Ca2MnIr4P3 (P-4m2), Cu substituting for Ir (site 2 of 3), 12.5% Cu by HSE06 (remark: not the ground state) => DOS within ~0.4 eV of EF 0.354 states/eV per atom, spin polarization near the Fermi level -7.36 %, net μ_spin per cell 8.364 μB, maximum local spin moment 4.044 μB